DFT results

Compound  Space group  Theory  Remark  ΔHf [eV atom⁻¹]  measured
TaMo2Se6  Cm  HSE06+D3(BJ)  doubtful: it includes the strain energy of another functional's geometry  -0.8  -
AlGa3Sb2As2  Amm2  DFT-r2SCAN  -  -0.3  -
Zn2SiO4  R-3  DFT-HSE06  doubtful: it includes the strain energy of another functional's geometry  -2.2  formation enthalpy -379.8 kcal/mol, or -2.353 eV/atom (willemite, 298 K)
TiNbAl  P63/mmc  DFT-PBEsol  -  -0.3  -
Pd6Au5Al  Immm  r2SCAN+SOC  doubtful: it includes the strain energy of another functional's geometry  -0.3  -
Pb4CdSe2Te3  Cm  DFT-r2SCAN  -  -0.5  -
ZrAgAl  Cmcm  DFT-PBEsol  -  -0.3  -
Ge2SnSiO8  P-1  DFT-PBEsol  -  -1.9  -
NiCu3Al3  R3m  optPBE-vdW  doubtful: it includes the strain energy of another functional's geometry  -0.2  -
BaAgBiTe3  P21/m  DFT-r2SCAN  -  -0.8  -
Sr4Zn4Bi3AsF4  I4mm  DFT-r2SCAN  -  -1.9  -
PbGe3  I-42d  vdW-DF3-opt1  doubtful: it includes the strain energy of another functional's geometry  0.2  -